{"compound": "red copper oxide (Cu2O)", "space_group": "No. 224", "system": "gallium incorporated on the copper sublattice", "method": "HSE06", "zero-phonon line energy E_ZPL for capture of an electron by the defect with charge +1 [eV]": 1.27, "relaxation energy for electron capture in charge state +1 [eV]": 0.20, "mean phonon energy Eph for capture of an electron by the +1 charge state [meV]": 53, "lower-bound Huang-Rhys factor for capture of an electron by the defect with charge +1": 3.7, "classical nonradiative multiphonon (NMP) barrier for electron capture in charge state +1 [eV]": 1.46, "photoluminescence peak energy for radiative recombination of a conduction-band electron with the defect in charge state +1 [eV]": 1.07}
{"compound": "interstitial H in a stack of amorphous Al2O3 between Mo(110) electrodes", "system": "1.3 Å from the electrode's outer plane at interface 1, 8.9×10¹³ per cm²", "method": "PBEsol", "remark": "one site in one model; only its sign was checked against measurements", "change in electron barrier height, ΔΦB,n (positive = higher EWF) [eV]": 0.00}
{"compound": "single gas-phase pair of neutral Li and Ba atoms", "system": "lowest state found, E(AB) − E(A) − E(B)", "method": "scalar-relativistic LDA", "remark": "not checked against measurements", "pair potential V(r) at r = 1.4 Å [eV]": 11.45, "pair potential V(r) at r = 1.5 Å [eV]": 8.072, "pair potential V(r) at r = 1.6 Å [eV]": 5.729, "pair potential V(r) at r = 1.8 Å [eV]": 3.019, "pair potential V(r) at r = 2 Å [eV]": 1.752, "pair potential V(r) at r = 2.2 Å [eV]": 1.135}
{"compound": "AlI3(ads) → AlI2(ads) + I(ads) on the Cu(111) surface", "method": "r2SCAN+rVV10//rev-vdW-DF2", "remark": "this method puts whole depositions too far uphill", "energy change of the surface reaction, each species adsorbed on its own [eV]": -0.01}